Calculated properties

Formula, Space group, Method, Result
CsIClF, No. 160, r²SCAN+rVV10, magnitude of the I quadrupole coupling constant 3151 MHz; highest NQR transition frequency for I 945 MHz; V_zz at the Cl nucleus 20.8 ×10²¹ V/m²; (V_xx − V_yy)/V_zz at the Cl site 0.00; magnitude of the Cl quadrupole coupling constant 41.1 MHz; highest NQR transition frequency for Cl 20.6 MHz
C14H21N3OS, No. 2, r²SCAN+rVV10, magnitude of the S quadrupole coupling constant 36.5 MHz; highest NQR transition frequency for S 18.9 MHz
BaGeTeO6, No. 149, DFT (r2SCAN), magnitude of the O quadrupole coupling constant 6.27 MHz; highest NQR transition frequency for O 1.72 MHz
NbNiCuZn, No. 99, DFT (r2SCAN), magnitude of the Ni quadrupole coupling constant 1.61 MHz; highest NQR transition frequency for Ni 0.803 MHz; V_zz at the Cu nucleus -0.58 ×10²¹ V/m²; (V_xx − V_yy)/V_zz at the Cu site 0.00; magnitude of the Cu quadrupole coupling constant 3.07 MHz; highest NQR transition frequency for Cu 1.54 MHz